r²SCAN gives Gd2MoO5 (Cm, no. 8) (remark: the magnetic order is undecided) a largest atomic moment of 6.88 μB, a magnetisation of 0.04 T and a lead of parallel spins over the best other order of -4 meV per magnetic atom.
r²SCAN predicts that Cu2PdSi (C2/c) (no spin) has a density of 8.57 g/cm³, a cohesive energy of 4.40 eV/atom and a states at Fermi level of 0.285 per eV per atom.
r²SCAN gives the (100) surface plane of CsFeSe2 (C2/c, no. 15) a surface energy of 0.32 J/m2.
r²SCAN+U gives CrRuO4 (P2/c) a shear modulus of 114 GPa and a Young's modulus of 292 GPa.
r²SCAN gives Co3Cu6Ni (R3m, no. 160) an energy above competing phases of 34 meV/atom, a cohesive energy of 4.19 eV/atom and a states at Fermi level of 0.58 per eV per atom.
r²SCAN predicts that BiGaO3 (Cm) has a volume of 13.0 Å³/atom.
r²SCAN gives Fe6GaNiRh4 (P4/mmm, no. 123) a density of 9.46 g/cm³, an energy above competing phases of 23 meV/atom, a cohesive energy of 5.05 eV/atom and a states at Fermi level of 0.41 per eV per atom.
r²SCAN predicts that Mg3Co2Ru (P-3m1) (no spin) has a formation energy of 0.37 eV/atom.